DFT results

crystal & space group & system & method & remark & result \\
\hline
Ni2Si & Pnma & Ti on Si's site & LAK + defect scattering theory & not checked against measurements & Δρ$_{0}$,avg/c in the dilute limit 20.4 μΩ cm per at.% \\
the reactant complex of the gas-phase protolysis Ir(MeCp)(chd) + HCOOH → Ir(HCOO)(chd) + MeCpH & - & singlet; MeCpH: 1-methylcyclopentadiene, chd: 1,3-cyclohexadiene & ωB97X-D3(BJ) & - & iridium–carbon distance for the bond that the reaction cleaves 2.18 Å; Mayer bond order of the Ir–C bond broken in the reaction 2.10; hydrogen–oxygen distance for the bond that the reaction cleaves 0.99 Å; Mayer bond order of the H–O bond broken in the reaction 0.88; r(Ir–O) for the bond made in the reaction 3.51 Å; Mayer bond index of the Ir-O bond that the reaction creates 0.00 \\
monoclinic HfO$_{2}$ & - & O interstitial (O$_\text{i}$), charge 0, on the O site with 3 Hf at 2.04 to 2.14 Å, atom: O with 1 O at 1.49 Å and 3 Hf at 2.18 to 2.46 Å, part of the defect & PBEsol ΔSCF on r2SCAN geometries & such values missed their lab check & O 1s core-level binding energy shift relative to the average over O sites in the perfect crystal 2.06 eV \\
electron-impact fragmentation of NbH$_{5}$ gas into a rearranged NbH$_{4}$⁺ cation and the atomic anion H⁻ & - & - & B2GP-PLYP-D3(BJ)//ωB97X-D3(BJ) & not checked against measurements & thermodynamic threshold energy at 0 K 9.46 eV \\
CHF$_{3}$ adsorbed on a bare amorphous InGaZnO$_{4}$ slab & - & coverage 0.86 × 10¹⁴ cm⁻², molecular state & r2SCAN+rVV10 & not checked against measurements; one small patch, and a learned potential made the glass & electronic adsorption energy ΔE$_{ads}$, exothermic negative -0.75 eV \\
gas-phase conversion of ZrCl$_{4}$ to Zr(SiH$_{3}$)Cl$_{3}$ via silylation by SiH$_{4}$ with release of HCl & - & - & transition-state theory with Eckart tunneling on CCSD(T)//ωB97X-D3(BJ) & not checked against measurements; its basis overbinds saddles with such heavy atoms, so the barrier is probably too low & log₁₀ of the rate coefficient in cm³ molecule⁻¹ s⁻¹ at 100 °C in the high-pressure limit -40.7; log₁₀ of the rate coefficient in cm³ molecule⁻¹ s⁻¹ at 200 °C in the high-pressure limit -34.6; log₁₀ of the rate coefficient in cm³ molecule⁻¹ s⁻¹ at 300 °C in the high-pressure limit -30.6; log₁₀ of the rate coefficient in cm³ molecule⁻¹ s⁻¹ at 400 °C in the high-pressure limit -27.8 \\
Si(111), with one H on each top Si atom & - & ordered monolayer of the alkene C10H20 (Si-H* + R-CH=CH2 → Si-CH2CH2R*, R = octyl), 3.91 molecules per nm², 2 per cell & BEEF-vdW on rev-vdW-DF2 geometries & this kind of calculation missed its lab check; such changes were mostly too negative & Φ$_{coated}$ − Φ$_{uncoated}$ (step in E$_{vac}$ at zero band bending) -0.74 eV \\
amorphous In-Ga-Zn oxide (In:Ga:Zn = 1:1:2) & - & Zn atom (bonded to 4 O; 3.09 Å from the defect) at interstitial H (charge +1; as a hydroxyl; nearest metals Zn at 2.3 Å, Ga at 2.4 Å, Ga at 2.7 Å, Zn at 2.9 Å and Zn at 3.1 Å) & LAK on r2SCAN geometries & such values missed their lab check; a learned potential made the glass; includes a lasting rearrangement of the glass & C_Q(⁶⁷Zn) 20.2 MHz \\
transition state for the gas-phase addition reaction VOCl$_{3}$ + BH$_{3}$ → VH(BH$_{2}$O)Cl$_{3}$ & - & singlet PES, step 2/2 & ωB97X-D3(BJ) & - & imag. freq. (abs. value) 124 1/cm; total Hirshfeld charge of the reactant 1 fragment -0.14 e \\
adsorbate-free (111) surface of CoSi$_{2}$ with Si/Co/Si as its top three atomic layers & - & Cl atom (in Cl3Ta; bonded to Ta) of reacted TaCl5 (split into Cl3Ta (on Co and Si), Cl (on Si) and Cl (on Co and Si)), surface coverage 0.91 nm⁻² & r2SCAN ΔSCF on r2SCAN+rVV10 geometries & its lab check passed, but had no case like this; other products may be lower & Cl 2p3/2 binding energy (referenced to the Fermi level, calibrated to one measured line) 197.99 eV \\
Nb_Al point defect in a-Al$_{2}$O$_{3}$ sandwiched by Mo(110) contacts & - & interface 1, 2.4 Å from the electrode's outermost plane, site with 4 O neighbours, 8.9×10¹³ per cm² & r2SCAN & one site in one model; includes another atom's leaving its site; includes a wider rearrangement of the stack; only its sign was checked against measurements & electron Schottky barrier shift (positive if the effective work function rises) -0.07 eV \\
fcc Ir(111) with 12.7 O atoms per nm², deposited at random and annealed & - & mean of 2 samples, 102 Å² surface cell & PBEsol + spin-orbit coupling + Boltzmann transport & the same calculation in r2SCAN missed its lab check; some of the deposited atoms didn't stay & complement of the specularity parameter, 1 - p (0 for specular scattering) 0.896; resistivity increase due to surface scattering times film thickness, per surface, for thick films 5.58 μΩ cm nm \\
vacant O site in a metal–insulator–metal structure of orthorhombic Hf$_{0.5}$Zr$_{0.5}$O$_{2}$ and (111)-oriented TiN electrodes with 5.6 extra O atoms per square nanometer & - & 6.3×10¹³ defects/cm² in orthorhombic Hf$_{0.5}$Zr$_{0.5}$O$_{2}$, on sites bonded to 2 Hf and 1 Zr, 3.9 Å from the electrode's outermost atomic layer at interface 1 & HSE06 & one site in one model; includes a false magnetism of the electrode & defect-to-electrode electron transfer (Bader charge analysis) -0.01; nearest Hf-Hf distance spanning the vacancy 3.29 Å \\
amorphous In-Zn oxide (In:Zn = 1:5) & - & O atom (bonded to 1 In and 3 Zn; 2.81 Å from the defect) (the lower in coupling of 2 such) at an O vacancy holding one H (charge -1; as H on metal; the missing O was bonded to 1 In and 3 Zn; nearest metals Zn at 1.8 Å, Zn at 2.2 Å, In at 2.3 Å, Zn at 2.5 Å and Zn at 3.1 Å) & HSE06 on r2SCAN geometries & such values missed their lab check; a learned potential made the glass; it may ionize in a larger cell; metals trap two of the electrons, and in HSE06 such forms are almost never as stable as charge +1; the sign means little, as η is near 1 & C_Q (e²qQ/h) of ¹⁷O -3.53 MHz \\
amorphous Si3N4 with 4.3 NH2 and 4.3 NH per nm² & - & reaction C6H4N3* + H2 → benzotriazole + H* at a full inhibitor layer of benzotriazole (bound by benzotriazole + NH2* → C6H4N3* + NH3; 3.4 per nm²), 1.16 nm² cell, gas at 10 Pa & transition-state theory on optB88-vdW//r2SCAN+rVV10 & r2SCAN+rVV10 missed its lab check on layers' densities and losses; its edge-sharing tetrahedra may be unusually reactive; one patch of a glass that a learned potential made; the loss may only thin the layer; the slab has a lower form & lg(r$_{net}$ / s⁻¹) per site, competing pathways excluded, T = 150 °C -25.5; lg(r$_{net}$ / s⁻¹) per site, competing pathways excluded, T = 250 °C -20.2; lg(r$_{net}$ / s⁻¹) per site, competing pathways excluded, T = 350 °C -16.6; lg(r$_{net}$ / s⁻¹) per site, competing pathways excluded, T = 450 °C -14.0 \\
gaseous HNO & - & name: nitroxyl & PBE0-D3(BJ)//ωB97X-D3(BJ) & not checked against measurements & ionisation energy (vertical) 10.43 eV; IE_ad 10.01 eV; AEA 0.52 eV; vertical detachment energy of the anion 0.99 eV \\
bixbyite In$_{2}$O$_{3}$ & Ia$\bar{3}$ & substitutional Ru impurity at the In site (Ru$_\text{In}$), charge +2, spin 3/2, on the In site with 6 O at a mean 2.18 Å, about S6 symmetry, nucleus: O with 1 Ru at 1.96 Å and 3 In at 2.24 to 2.33 Å, 1.96 Å from the atom with the most spin, mean of 6 alike & PBEsol on HSE06 geometries & - & isotropic hyperfine interaction with the oxygen-17 nucleus -1.62 MHz; ¹⁷O axial hyperfine parameter b with A∥ = a + 2b 3.18 MHz; e²qQ/h for ¹⁷O -3.08 MHz; local spin population from Voronoi analysis 0.116 electrons \\
4H-SiC & P6$_{3}$mc & C vacancy (V$_\text{C}$), 4H polytype, charge -2, on the C site with 4 Si at 1.89 Å, atom: Si with 3 C at 2.14 to 2.16 Å and 3 Si at 2.46 to 2.47 Å, 1.2 Å from the defect & r2SCAN ΔSCF & such values missed their lab check; the frozen core may make Si's shifts 10 to 20% too large & silicon 2p core-electron binding energy minus its value at the same site in the defect-free lattice -1.48 eV; Si 2p core-level binding energy shift relative to the average over Si sites in the perfect crystal -1.46 eV; initial-state Si 2p binding-energy shift with respect to the corresponding site in the pristine crystal -0.93 eV; screening contribution to the Si 2p binding-energy shift with respect to the corresponding site in the pristine crystal -0.55 eV \\
zinc and molybdenum co-doped zinc blende GaN, 6.25 at.% Zn and 2.08 at.% Mo on the cation sublattice & - & fully relaxed, single Ga$_{44}$Zn$_{3}$MoN$_{48}$ SQS & PBEsol & the same calculation in HSE06 missed its lab check & theoretical electronic band gap (counting any defect levels) 1.21 eV \\
gaseous BMe(OiPr) & - & name: isopropoxo(methyl)boron & binary-encounter-Bethe (BEB) theory on Hartree-Fock orbitals with an ωB97M-V threshold & not checked against measurements & ionization rate constant K$_{iz}$ for Maxwellian electrons at T$_{e}$ = 2 eV 5.4e-16 m³/s; ionization rate constant K$_{iz}$ for Maxwellian electrons at T$_{e}$ = 3 eV 3.1e-15 m³/s; ionization rate constant K$_{iz}$ for Maxwellian electrons at T$_{e}$ = 5 eV 1.7e-14 m³/s; ionization rate constant K$_{iz}$ for Maxwellian electrons at T$_{e}$ = 10 eV 9.1e-14 m³/s \\
tetragonal (P42/nmc) ZrO2 with Cr on 12.5% of the cation sites and compensating vacancies on 3.12% of the O sites & - & stress-free, one quasi-random Zr28Cr4O62 cell & LDA & the same calculation in r2SCAN+rVV10 missed its lab check; the tetragonal cell is distorted, and is tetragonal only on average; the gap is narrow, which makes responses unsure & ⟨ε^S⟩, static relative permittivity 28.4; smallest eigenvalue of the static ε$_{r}$ tensor at zero strain change 22.8; second-largest principal static permittivity at constant strain 27.2; highest principal static relative permittivity at constant strain 35.2 \\
atomic oxygen adsorbed on the Ru(0001) surface at a cyclopentadienyl precoverage of 1.3 nm⁻² & - & periodic surface cell of 1.59 square nanometres & optB88-vdW//rev-vdW-DF2 & the same calculation in rev-vdW-DF2 missed its lab check on clean surfaces; the clean surface's cell may differ in width & weakening of adsorption relative to the clean surface (positive if weaker) 0.01 eV \\
gas-phase dissociative electron attachment e⁻ + Si(OMe)2(OEt) → Si(OMe)(OEt)⁻ + OCH3 & - & - & B2GP-PLYP-D3(BJ)//ωB97X-D3(BJ) & not checked against measurements & thermodynamic threshold energy at 0 K 3.13 eV \\
W on Al's site in a stack of amorphous Al2O3 between W(110) electrodes with 6.2 more O per nm² & - & interface 1, 2.4 Å from the electrode's outermost plane, site with 4 O neighbours, 8.8×10¹³ per cm² & PBEsol & one site in one model; includes another atom's leaving its site; another form of the defect shifts it differently; only its sign was checked against measurements & electron Schottky barrier shift (positive if the effective work function rises) 0.75 eV \\
a shorted capacitor of polar (Pca21) Hf0.5Zr0.5O2 (001) between W(110) electrodes & - & 8 cation planes thick, ordered alloy, bcc W strained to fit the film, abrupt single-domain model, polarization counted from cubic fluorite, with 1/2 O added and 1/2 H added for each outermost cation at its top interface, polarized away from the top interface, at the interface that the polarization points away from & r2SCAN+rVV10 & not checked against measurements & interfacial Hf–W contact density (Hf in the film, W in the electrode) 11.4 per nm²; minimum Hf(film)–W(electrode) interatomic distance d$_{min}$ 3.15 Å; average contact length d$_{avg}$ from hafnium in the film to tungsten in the electrode 3.57 Å; interfacial Zr–W contact density (Zr in the film, W in the electrode) 13.9 per nm²; minimum Zr(film)–W(electrode) interatomic distance d$_{min}$ 3.21 Å; average contact length d$_{avg}$ from zirconium in the film to tungsten in the electrode 3.67 Å \\
O_i in amorphous Ga$_{2}$O$_{3}$ & - & at the position where it settles into a peroxide moiety at charge 0, one O bridging Ga atoms at 1.92 and 2.08 Å, the other bridging Ga atoms at 1.89 and 2.10 Å & r2SCAN & a learned potential made the glass; not checked against measurements, and a related check on crystals missed; a single hole may be bound too weakly; one site in one model; includes a lasting rearrangement of the glass & (-2/-1) CTL below the CBM 1.55 eV; (-2/-1) CTL above the VBM 0.95 eV \\
freestanding Hf$_{0.5}$Zr$_{0.5}$O$_{2}$ membrane with (100) faces and 6 cation layers, derived from the polar oIII polymorph (Pca2_1) & - & polar axis c, Hf and Zr in alternate planes, 1×2 cell, bare, doped with 2 Y for Hf and 1 O vacancy per 51 Å² cell, dopants in the outermost cation layer at the face with the lower vacuum level before doping & LDA on r2SCAN+rVV10 geometries & the same calculation in r2SCAN+rVV10 missed its lab check; the doped film is only metastable; the doped film is only metastable with the dopants in the middle & Y segregation energy relative to the slab centre (negative if favourable) -0.527 eV per Y \\
isolated neutral Ru–Cs atom pair & - & zero of energy at infinitely separated atoms, lowest electronic state obtained & scalar-relativistic CCSD(T) & not checked against measurements & energy relative to the separated atoms at R = 0.8 Å 671.9 eV; energy relative to the separated atoms at R = 0.9 Å 428.1 eV; energy relative to the separated atoms at R = 1 Å 275.6 eV; energy relative to the separated atoms at R = 1.1 Å 176.5 eV; energy relative to the separated atoms at R = 1.2 Å 113.8 eV; energy relative to the separated atoms at R = 1.3 Å 73.54 eV \\
α-quartz SiO2 & P3221 & vacancy of Si next to interstitial H, charge 0, spin 1/2, about C1 symmetry, nucleus: Si with 4 O at 1.60 to 1.62 Å, 3.6 Å from the atom with the most spin & r2SCAN on HSE06 geometries & - & local spin population from Voronoi analysis 0.000 electrons \\
isolated neutral Cu–As atom pair & - & positive sign corresponds to δ+ on As, lowest electronic state obtained & scalar-relativistic r2SCAN & - & electric dipole moment μ(r = 1.2 Å) -0.16 D; electric dipole moment μ(r = 1.3 Å) -0.68 D; electric dipole moment μ(r = 1.4 Å) -1.11 D; electric dipole moment μ(r = 1.5 Å) -1.45 D; electric dipole moment μ(r = 1.6 Å) -1.72 D; electric dipole moment μ(r = 1.8 Å) -2.09 D \\
orthorhombic Hf$_{0.5}$Zr$_{0.5}$O$_{2}$(100)/amorphous SiO$_{2}$ stack & - & Si atom (bonded to 4 O at 1.56 to 1.82 Å; 2.8 Å from the defect's centre; 4.6 Å into the amorphous SiO2 from the interface) at an O vacancy (charge +2; 3.3 Å into the amorphous SiO2 from the interface) in a stack & r2SCAN ΔSCF on HSE06 geometries & atoms' shifts narrowly missed their lab check; one small model of the interface; the alloy is an ordered stand-in; the frozen core made Si's shifts 12% too large in test molecules & Si 2p binding energy shift relative to the average inside the defect-free amorphous SiO$_{2}$ 1.88 eV \\
clean TiN(100) surface & - & reaction [C2H5O]* + HfCl4 → Cl* + [C2H5O]HfCl3 at a full inhibitor layer of ethanol (bound by EtOH → C2H5O* + ½ H2; 6.7 per nm²), less one molecule per cell,, 1.78 nm² periodic slab model & optB88-vdW//r2SCAN+rVV10 & not checked against measurements; from a constrained structure, not a true saddle; the constraint may raise the top; the products lie above the transition state & E$_{TS}$ relative to the separated reactants -0.20 eV \\